Calculated properties

bare In0.5Ga0.5As(110) slab, etch step *Ga + *AsH2 + HCl(g) → *Ga-Cl + AsH3(g) (HCl turning AsH2 into AsH3, with its Cl going to Ga; once the site has reacted with 2 HCl), periodic slab with a lateral area of 1.46 nm² by r2SCAN+rVV10 (remark: the alloy is an ordered stand-in; charges from the smooth valence density) → Bader charge of the reacting As atom at the transition state 0.22 e, Bader charge of the reacting In atom at the transition state 0.72 e, Bader charge of the reacting Cl atom at the transition state -0.51 e, Bader charge of the reacting H atom at the transition state 0.16 e